DFT results

At the LDA level, the Hf(Co) defect in C15 TiCo2 (1 in 16) shows a DOS within ~0.4 eV of EF of 1.416 states/eV per atom. According to r²SCAN, the (110) surface of Ca2LaY [P4mm] (10.5 Å film) has a surface energy σ of 0.66 J/m².